MACE-MPA-0 (machine-learned potential) run on HfVNb2Si8 (space group Imm2, No. 44) finished: Voigt–Reuss–Hill shear modulus = 82.78 GPa, VRH Young's modulus = 211.7 GPa, polycrystalline Poisson's ratio ν (Hill average) = 0.279, polycrystalline longitudinal elastic wave velocity vl = 6.714 km/s, transverse sound velocity vt of the polycrystalline aggregate = 3.719 km/s, θD from the mean sound velocity = 502.4 K
MACE-MPA-0 (machine-learned potential) run on Sc2NbO5 (space group Cmc21, No. 36) finished: Voigt–Reuss–Hill shear modulus = 51.14 GPa, VRH Young's modulus = 137.5 GPa, polycrystalline Poisson's ratio ν (Hill average) = 0.344, polycrystalline longitudinal elastic wave velocity vl = 7.273 km/s, transverse sound velocity vt of the polycrystalline aggregate = 3.548 km/s, θD from the mean sound velocity = 499.3 K